First-principles data

When gaseous MoClBr4⁻ (triplet, anion of: tetrabromochloromolybdenum) is calculated with PBE0-D3(BJ)//ωB97X-D3(BJ) (remark: the singlet is spin-contaminated, so the true gap is probably about twice this), the E(singlet) − E(triplet) is 0.35 eV.

We ran r²SCAN on wurtzite AlN with La on 4.17% of the cation sites (stress-free, one quasi-random Al46La2N48 cell) (remark: the same calculation in r2SCAN+rVV10 missed its lab check) and found that its ε_xx^∞ (x ⊥ c) is 4.42 and its ε_zz^∞ (z ∥ c) is 4.59.

When an In atom (bonded to 5 O at 2.07 to 2.24 Å) in non-crystalline In–Ga–Zn oxide with [In]:[Ga]:[Zn] = 1:1:2 (pristine structure from quench run 3) is calculated with r²SCAN (remark: such values missed their lab check, which had only other elements; a learned potential made the glass), the nuclear quadrupole interaction constant C_Q(¹¹⁵In) is -217 MHz and the electric field gradient asymmetry parameter is 0.79.

When an In atom (with a share of the trapped electrons; neighbours O at 2.07, 2.15, 2.25 and 2.50 Å; nearest metal In at 2.86 Å; 2.55 Å from the defect) at interstitial H (charge -1; as a hydroxyl; nearest metals Zn at 2.5 Å, Zn at 2.5 Å, In at 2.6 Å, Ga at 2.7 Å and Ga at 2.9 Å) in amorphous InGaZnO4 of low density (5.53 g/cm³) is calculated with r²SCAN (remark: such values missed their lab check, which had only other elements; a learned potential made the glass; metals trap two of the electrons, and in HSE06 such forms are almost never as stable as charge +1), the nuclear quadrupole interaction constant C_Q(¹¹⁵In) is -344 MHz and the electric field gradient asymmetry parameter is 0.64.

When MoF6 adsorbed on a full inhibitor layer of acetic acid (bound by AcOH → C2H3O2* + ½ H2; 7.4 per nm²) on clean (110) surface of tungsten (1.48 nm² surface unit cell, gas-phase pressure of 10 Pa) is calculated with transition-state theory on rev-vdW-DF2//r2SCAN+rVV10 (remark: not checked against measurements; each molecule is taken to wait as the bound ion; the adsorbed precursor is ionized, so this holds only at about one per cell; with estimated vibrations), the log10 θ_mol,eq (fractional, non-reactive) at 400 °C is -1.3.

We ran PBEsol ΔSCF on r2SCAN geometries on an interstitial H atom (H_i) in cubic BN [F-43m] (charge +1, atom: N with 1 H at 1.01 Å and 3 B at 1.56 Å, 1.0 Å from the defect) (remark: such values missed their lab check) and found that its N 1s XPS chemical shift relative to the defect-free host is 1.38 eV.

We ran LAK on r2SCAN geometries on an In atom (bonded to 5 O; 3.70 Å from the defect) at an O vacancy holding one H (charge +1; as H on metal; the missing O was bonded to 1 In, 1 Ga and 2 Zn; nearest metals Zn at 1.8 Å, Zn at 2.1 Å, In at 2.5 Å, Ga at 2.9 Å and Zn at 3.4 Å) in amorphous In-Ga-Zn oxide (In:Ga:Zn = 4:2:3) (remark: such values missed their lab check, which had only other elements; a learned potential made the glass; the sign means little, as η is near 1) and found that its nuclear quadrupole interaction constant C_Q(¹¹⁵In) is 146 MHz.

We ran HSE06-D3(BJ)//r2SCAN+rVV10 with a CCSD(T) cluster correction on the etch step (*O)3GeF + HF(g) + H2O(g) → (*O)2GeF2 + *OH + H2O(g) (HF breaking the Ge-O back bond, with H2O as the proton's relay; Ge in place of the reacting Si atom) on α-cristobalite SiO2(101) with 4.9 single silanols per nm² (1.63 nm² cell) (remark: r2SCAN+rVV10 missed its lab check on barriers; a barrierless path may exist; a higher saddle may lie on the way; a lower path may exist; the saddle covers only a later part of the step) and found that its activation energy from the adsorbed state is 1.06 eV and its E_TS (relative to separated reactants) is -0.14 eV.

We ran RPBE-D3//r2SCAN+rVV10 on Si2H6 adsorbed on β-Si3N4(0001) with 6.0 NH2 and 6.0 NH per nm² (coverage 0.67 per nm², intact) (remark: not checked against measurements) and found that its adsorption energy, negative when adsorption is favourable is -0.34 eV.

When a H–H defect pair (H_i–H_i) in zircon-type HfSiO4 (charge-state-specific ground-state geometry) is calculated with r²SCAN (remark: not checked against measurements), the P_min (q = 0), lowest principal value of the elastic dipole tensor P_ij (P > 0 for expansion) is 1.1 eV, the intermediate eigenvalue of the elastic dipole tensor in charge state 0 (positive for lattice expansion) is 3.4 eV and the largest eigenvalue of the defect force-dipole tensor at charge 0 (positive when the defect expands the lattice) is 9.0 eV.

When the reaction Si-O + H2 → Si-H + H-O of one molecule with one Si-O bond in bridged organosilica glass (SiCOH) with 25% CH2 and 75% O bridges (simulated as Si32C16O48H32) (one bond chosen for a low TS, 1.63 Å long, coordination 3 O + 1 C at the attacked Si and 2 Si at the leaving O, angle at that O 127°) is calculated with PBE0-D3(BJ) on r2SCAN+rVV10 geometries (remark: the same calculation in r2SCAN+rVV10 missed its lab check on reaction energies; the glass is a bond-switching model), the E(product) − E(empty glass) − E(free molecule) is 1.59 eV.

We ran r2SCAN+rVV10 on rev-vdW-DF2 geometries on an ordered monolayer of the thiol C2H6S (R-SH → RS* + ½ H2, R = ethyl) on pristine (0001) facet of Ru (remark: this kind of calculation missed its lab check) and found that its most stable coverage by energy per molecule (among 3.97, 4.54 and 5.29) is 4.54 molecules/nm².